Computed values

crystal, space group, system, functional, result
Cu2CdSnTe2S2, "Fmm2, #42", -, DFT-r2SCAN, calculated density 5.53 g cm⁻³; ΔE vs. competing phases 59 meV per atom; E_coh 3.16 eV atom⁻¹
Mg2Fe2ZrTi(PO4)6, "R3, #146", -, r²SCAN+U, calculated density 3.25 g cm⁻³; ΔE vs. competing phases 12 meV per atom
thenardite-type cadmium orthosilicate, -, spin-unpolarized, DFT-r2SCAN, calculated density 6.01 g cm⁻³; E_coh 4.67 eV atom⁻¹
TiNb12Sn3, Pmmm, -, DFT-r2SCAN, calculated density 8.53 g cm⁻³; ΔE vs. competing phases -5 meV per atom; E_coh 5.89 eV atom⁻¹; N(EF) 1.10 per eV per atom